## HfO2(-111) in its monoclinic phase, terminated by 2.3 terminal and 2.3 bridging OH per square nanometre, with OH then replaced by Cl at a density of 3.1 per square nanometre, recoil ejection of Hf from the surface, outward kick perpendicular to the surface on the Hf atom (5 Hf-O plus 2 Hf-Cl surface bonds, 1.83 Å below the top atom), 1.31 nm² supercell at 0 K, one trajectory after 20.13 eV recoil
r2SCAN molecular dynamics results
PE gain (t = 167.8 fs): 12.59 eV
PE gain (t = 215.8 fs): 14.37 eV
PE gain (t = 253.3 fs): 13.28 eV
PE gain (t = 292.3 fs): 13.71 eV